Computed values

pyrite platinum pernitride, under biaxial strain of +2.4% in the (001) plane | DFT-r2SCAN | computed direct gap E<sub>g</sub>,dir: 1.290 eV